crystal & space group & method & result \\
\hline
W2OF8 & P2/c & r2SCAN+U+rVV10 & average Bader volume of W 10.0 Å³; average Bader volume of O 14.0 Å³; average Bader volume of F 14.5 Å³ \\
Cs2TlCeF6 & Fm-3m & r2SCAN+U & E(VB) − E(VB−1) in the spin channel of the valence-band maximum 2.66 eV; splitting between the highest spin-up and highest spin-down valence states 2.63 eV \\
Tl2CePuS4 & P2/m & r2SCAN+rVV10 & m_e* 7.90 m₀ \\
La8CoNi2Ir & P2/m & DFT (r2SCAN) & unscreened free-carrier plasma energy ħω_p 2.37 eV; smallest principal Drude plasma energy ħω_p 2.02 eV; position of the lowest plasmon resonance 9.90 eV; −Re(ε)/Im(ε) at a wavelength of 633 nm 0.08; total solar absorptance of an opaque surface 44 %; VLT (10 nm film) 29 % \\